Computed values

SnAgCl₃ (space group R3̄, #148) by DFT-r2SCAN → hole conductivity effective mass (directional harmonic mean) 1.672 m₀